Simulation summary

* amorphous SiO2 with 4.1 OH groups/nm², C atom (in C6H16N2Zr; bonded to 2 H, N and C; one of 2 alike) of the adsorbed product of the step O-H* + O-Zr(NEtMe)3* → (O)2Zr(NEtMe)2* + HNEtMe (earlier: Zr(NEtMe)4 binds at O-H and loses NEtMe as HNEtMe), adsorbed at an areal density of 0.69/nm²: PBEsol ΔSCF on r2SCAN+rVV10 geometries (remark: not checked against measurements; one small patch, and a learned potential made the glass; the surface is metastable, as it has a lower form; the product may have lower forms) C 1s core-electron binding-energy shift referenced to the C with 2 H, N and C neighbours in gas-phase TEMAZr 0.19 eV
* fluorinated monoclinic HfO2(-111) surface (18.3 F/nm²), C atom (bonded to 3 H and N; one of 6 alike) of intact adsorbed ZrCp(NMe2)3, adsorbed at an areal density of 0.76/nm²: HSE06 ΔSCF on r2SCAN+rVV10 geometries (remark: not checked against measurements; the surface is metastable, as it has a lower form; partly dissociated, with a bond stretched by over 18%; a bond of the surface opens) XPS chemical shift of C 1s relative to carbon bonded to 3 H and N in gaseous cyclopentadienyl tris(dimethylamino)zirconium 1.50 eV
* hydroxylated α-Al2O3(0001) (15.3 bridging OH/nm²), C atom (in CH3AlClO3; bonded to 3 H and O) of the adsorbed product of the step O-AlMeCl* + O3 → O-AlCl(OOOMe)* (earlier: AlMe2Cl monomer binds at O-H and loses Me as CH4), adsorbed at an areal density of 0.73/nm²: PBEsol ΔSCF on r2SCAN+rVV10 geometries (remark: not checked against measurements; the product may have lower forms) C 1s binding energy shift relative to C bonded to 3 H and Al in gas-phase AlMe2Cl 0.45 eV
* O(2×1)/Mo(110) with threefold-hollow adsorption at θ_O = 0.5, C atom (bonded to 2 F, and to 2 Mo of the surface) of intact adsorbed CF2, adsorbed at an areal density of 0.89/nm²: PBEsol ΔSCF on r2SCAN+rVV10 geometries (remark: not checked against measurements) work-function-corrected C 1s binding energy shift vs. C with 2 bonded F neighbours in CF2 vapour (Φ of the adsorbate-free surface added) -6.73 eV
* p(2×2) asymmetric-dimer reconstruction of clean Si(100), C atom (bonded to 3 H and C; one of 4 alike) of intact adsorbed Zr(NEtMe)4, adsorbed at an areal density of 0.42/nm²: PBEsol ΔSCF on r2SCAN+rVV10 geometries (remark: not checked against measurements; partly dissociated, with a bond stretched by over 18%) shift in C 1s core-electron binding energy from that of C bonded to 3 H and C in gas-phase Zr(NEtMe)4 0.18 eV